| crystal | system | theory | remark | result |
|---|---|---|---|---|
| gas-phase DEA reaction TaFCl₄ + e⁻ → TaCl₄⁻ + F | - | PBE0-D3(BJ)//ωB97X-D3(BJ) | not checked against measurements; a ground state's spin is unsure | thermochemical threshold at 0 K 3.45 eV |
| the first transition state in the aqueous oxidation of the Ge-H bond of Ge(OH)3-H by HO2⁻ | 3 further explicit waters, etchant at 1 mol/L, multistep oxidation; at this point: Ge-O forms | B3LYP-D4/C-PCM | - | Ge–H distance to the leaving group 1.522 Å; imaginary frequency (absolute value) 48 cm-1; germanium–oxygen separation along the forming bond 2.948 Å; angle between the forming bond and the leaving-group bond 72 degrees |
| unimolecular gas-phase decomposition of MoCl₂(NH₂) to MoCl₂ + NH₂ | - | CCSD(T)//ωB97X-D3(BJ) | not checked against measurements | BDE(0 K) 3.69 eV |
| clean Si(001)-(2×1) surface | reaction BCl3(g) → BCl2* + Cl* (dissociative adsorption; the two halves go to neighbouring atoms of two dimers in one row) at whichever two nearby dimer atoms give the lowest path (bare Si and bare Si), 2.36 nm² simulation cell | rev-vdW-DF2//r2SCAN+rVV10 | not checked against measurements | E_ads before reaction (negative = bound) -1.12 eV; energy of the product at the best site found, relative to the separated reactants -2.16 eV |
| regular C-C bond with added 2 F near the interface of SiO2 on the polar faces of 4H-SiC (model 4) | at a depth of 1.1 Å in 4H-SiC, measured from interface 1 between its Si face (0001) and SiO₂ | HSE06 | one site in one model; a metastable level; the passivant doesn't stay bonded at the defect; the defect moves or rebonds away from this site; this method missed its lab check | thermodynamic charge-state transition energy (0/-1) measured from the valence band top of 4H-SiC 1.97 eV; thermodynamic charge-state transition energy (-1/-2) measured from the valence band top of 4H-SiC 1.65 eV |
| an isolated pair of neutral Sr and Re atoms | lowest electronic state found, head-on collision, by centre-of-mass energy | scalar-relativistic MP2 | not checked against measurements; lacks spin-orbit coupling, which matters here; far from CCSD(T), as second order isn't enough | turning-point distance for a collision energy of 10 eV 1.665 Å |
| the product complex of the gas-phase ligand exchange WOCl4 + Al(CH3)3 → WO(CH3)Cl3 + Al(CH3)2Cl | singlet | ωB97M-V//ωB97X-D3(BJ) | not checked against measurements | 298 K enthalpy referenced to the isolated reactants -150.1 kJ/mol |
| elementary step AlI₃* + * → AlI₂* + I* on Mo(111) | - | optB88-vdW//rev-vdW-DF2 | the same calculation in rev-vdW-DF2 missed its lab check; it probably has a faster way to split | transition-state energy relative to the adsorbed reactant 0.04 eV; TS energy vs. gas-phase reactant -4.52 eV |